Calculated properties

cubic MnS (Fm3̄m) by PET-OMat-S (machine-learned potential) (remark: not the ground state) → polycrystalline longitudinal elastic wave velocity vl 5.253 km/s, shear sound speed (polycrystalline) 3.305 km/s, θD from elastic constants 435.6 K [experiment: Debye temperature 419 K (NaCl type, from elastic constants)]